Q: What does DD-PBE0 on HSE06 geometries give for a pair made of zirconium replacing aluminum and hafnium replacing aluminum (Zr_Al–Hf_Al) in wurtzite AlN (space group #186) (charge -1, spin 1/2, about Cs symmetry)?
A: The net spin on all the Al atoms is 0.22 electrons, the net spin on all the Hf atoms is 0.20 electrons, the net spin on all the N atoms is 0.28 electrons and the net spin on all the Zr atoms is 0.30 electrons.